Calculated properties

r²SCAN run on Co2VGe (cobalt vanadium germanide) (No. 225) finished: bulk modulus = 222 GPa